Calculated properties

Formula	Symmetry	Theory	Result
Be3 Ti1	R3̄m, no. 166	r²SCAN	B0 129 GPa
Cu6 Mo1 O8	Pm3̄, no. 200	r²SCAN+U	electron effective mass m* 1.60 m₀
Ni1 Sc6 Se2	P6̄2m, no. 189	r²SCAN	bulk resistivity times mean free path along the axis where the product is largest 45.8 ×10⁻¹⁶ Ω m²; current spin polarisation P 45 %
Bi1 Cu4 Fe1 Pb1 S6	Pmc2₁, no. 26	r²SCAN	mh* along a 1.1 m₀; hole effective mass along the b axis 2.6 m₀; hole effective mass along the c axis 2.7 m₀
Sr3Mn2Cu2As4	P-3m1	r²SCAN	As 4p electron count per atom (filled states) 4.7; DOS-weighted average of E − E_VBM over occupied As 4p states -3.16 eV
Au3 Ca1 Pd1	Cmcm, no. 63	r²SCAN	bulk resistivity times mean free path along the axis where the product is largest 22.6 ×10⁻¹⁶ Ω m²
Ga3 Ge2 Rh1 Sc1 Y2	Amm2, no. 38	r²SCAN	Ge 4p electron count per atom (filled states) 3.0; band center ε_4p − EF of occupied Ge states -3.25 eV
K2NaPaSe4	P2/m	r²SCAN+rVV10	K 3p electron count per atom (filled states) 6.0; DOS-weighted average of E − E_VBM over occupied K 3p states -13.18 eV; Pa 6d electron count per atom (filled states) 2.7; Pa 5f electron count per atom (filled states) 1.7; DOS-weighted average of E − E_VBM over occupied Pa 5f states -0.94 eV; Se 4p electron count per atom (filled states) 4.7
YRh4In3	P4/mmm	r²SCAN	imaginary part of the dielectric constant due to interband transitions at 3 eV 13; imaginary part of the dielectric constant due to interband transitions at 5 eV 8.0
V3Te	Pm-3n	r²SCAN	G 107 GPa; modulus of elasticity in tension 270 GPa; negative ratio of transverse to axial strain 0.26; crystallographic density Dx 8.00 g/cm3; bulk modulus of elasticity 191 GPa; elastic anisotropy (universal index) 0.13
Al14 Cr1	P4₂/mnm, no. 136	r²SCAN	avg. Bader charge (Cr) -0.59 e; avg. Bader charge (Al) 0.04 e
Co2 Ga2 Hf1 Ir2 Ti1	P4̄m2, no. 115	r²SCAN	maximum sphere-projected spin moment 1.47 μ_B; avg. spin splitting (VBM − 1 eV to VBM) 0.053 eV; mean spin-splitting energy over the first 1 eV of the unoccupied bands 0.12 eV; energy difference E_non-AM − EAM between the most stable non-altermagnetic and altermagnetic orders 2.7 meV per magnetic atom